monoclinic ordered SnSe1.25Te0.75 (No. 6) by MS2 => density of states within about 0.4 eV of the Fermi level 0.299 states/eV per atom
Cd4Se3Te (Cm), +3.38% shear strain between [010] and [100] by bond-order (force field) => energy relative to the unstrained cell 1.563 meV/atom, shear stress 0.524 GPa
monoclinic NbTa2N3 (No. 8), (001)-plane biaxial strain: +1% by PBE (remark: doubtful) => density of states within about 0.2 eV of the Fermi level 0.049 states/eV per atom
InGa3Al2Sb6 (Cm), -0.8% uniaxial strain along [010] by PBEsol => lattice constant a 22.82 Å, lattice constant b 4.352 Å, lattice constant c 7.613 Å, density 5.170 g/cm³, mean distance to the nearest neighbour 2.660 Å, shortest distance from Sb to its first shell of neighbours 2.622 Å